Ta₅W₃ (space group R32) by vdW-DF-cx (remark: doubtful: it includes the strain energy of another functional's geometry) -> energy of mixing from Ta and W in the Pm-3n structure 7.808 meV/atom
TaW (space group R3) by hybrid DFT (HSE06) (remark: doubtful: it includes the strain energy of another functional's geometry) -> energy of mixing from Ta and W in the Pm-3n structure 4.654 meV/atom